SnSi5Ge6 (space group Cm), -2.4% uniaxial strain along [100] by PBE => strain energy E_s 6.043 meV/atom, uniaxial stress (tension positive) -3.417 GPa
Pd4GeSi (space group P-6m2) by RPBE => DOS near E_F (about ±0.2 eV) 0.504 states/eV per atom
ordered Sb2S0.5Te2.5 (space group Pm, no. 6), uniaxially strained by +3% along [001] by PBE+D3(BJ) => unit cell dimension a 7.247 Å, b-axis lattice constant 4.173 Å, cell parameter along the c axis 10.48 Å, ρ 6.237 g/cm³, mean nearest-neighbour (NN) spacing 2.913 Å, shortest bond length from Te to its first coordination sphere 2.973 Å
LiAgO (space group F-43m) by LDA => lowest zone-center optical phonon frequency (negative if imaginary) -25.31 cm-1